Hf2VC2N in Imm2, on the lattice of Hf2NbC2N by hybrid DFT (HSE06) -> theoretical band gap E_g 0.0 eV
scheelite-type yttrium vanadate, -1.2% biaxial strain in the (100) plane by HSE06+BSE -> E_b (lowest direct exciton) 0.982 eV, lowest bright exciton energy 3.811 eV, RI at 589 nm (incl. excitons) 2.267 [experiment: unstrained YVO4 (zircon type, I41/amd): refractive index = 1.98 (at 589 nm, synthetic)]
orthorhombic CaAg5AlGa in Cmcm, No. 63 by PET-OMat-S (machine-learned potential) (remark: without LO-TO splitting) -> ω_max(Γ) 227 1/cm
tetragonal CoFeAl in I4mm, No. 107 by SevenNet-l3i5 (machine-learned potential) (remark: doubtful: it relaxed to a cell whose proportions differ from the given one's by over 8%) -> atomic volume 12 Å³/atom
orthorhombic Fe3CoPtNi7 in Pmmm, No. 47, +1% biaxial strain in the (001) plane by HSE12s -> DOS within ~0.4 eV of E_F 0.232 states/eV per atom, spin polarisation near the Fermi level -24.32 %, maximum local spin moment 3.536 Bohr magnetons
monoclinic Sn2Cr3Te8 in C2/m, No. 12 by DFT-PBEsol -> formation energy per atom -0.1 eV atom⁻¹
rhombohedral Ca3MgC4N8 in R-3m, No. 166 by DFT (LDA) -> conduction-band effective mass 0.59 m_e
cubic TiTaFeCo in F-43m, No. 216 by LDA (VWN) -> theoretical band gap E_g 0.0 eV
tetragonal Cr8Co in I4/mmm, No. 139, +3% biaxial strain in the (001) plane by PBEsol+DMFT -> largest paramagnetic-state d-shell local moment at long times 0.947 Bohr magnetons, maximum equal-time d-shell moment 2.035 Bohr magnetons, ratio of the quasiparticle effective mass to the band mass 1.848
orthorhombic FeCo3Ni4 in Immm, No. 71 by DFT-PBEsol -> magnetization M 1.2 Bohr magnetons per atom
trigonal HfMnTe4 in P-3m1, No. 164 by MGGAC -> magnetization M 0.5 Bohr magnetons per atom
trigonal Eu2H3Cl in P-3m1, No. 164, +2.4% biaxial strain in the (0001) plane by LDA+U -> magnetization M 2.3 Bohr magnetons per atom
tetragonal Sc2FeTl4Sn2 in I4/mmm, No. 139 by hybrid DFT (HSE06) (remark: doubtful: it relaxed to a cell whose proportions differ from the given one's by over 8%) -> theoretical band gap E_g 0.0 eV
monoclinic Ba2BiSb3S8 in Cm, No. 8 by PBEsol+D3 -> conduction-band effective mass 0.27 m_e
ScB2N3 in Amm2 by DFT (r2SCAN) -> conduction-band effective mass 0.73 m_e
tetragonal Y2Ni3MnGe4 in P-4m2, No. 115 by DFT-PBEsol -> DOS within ~0.2 eV of E_F 0.541 states/eV per atom, maximum local spin moment 2.506 Bohr magnetons